alpha-aluminum(III) oxide (space group R-3c), defect pair of a missing Al atom and C incorporated on the Al sublattice (v(Al)–C(Al)), defect charge +1, electron spin 3/2, point symmetry ~C1 by PBEsol on HSE06 geometries (remark: a state with opposed spins is lower; the ground state is unsure) -> net spin on all the Al atoms -0.02 electrons, net spin on all the C atoms 0.00 electrons, net spin on all the O atoms 3.02 electrons